Formula, Symmetry, System, Method, Atomic volume [Å3/atom]
SnSiGe2, I-42d, -3% (001) biaxial strain, PET-OMAD-S (machine-learned potential), 23.8
Na3YBr6 (sodium yttrium bromide), Fm-3m, at 2 GPa, r2SCAN, 31.7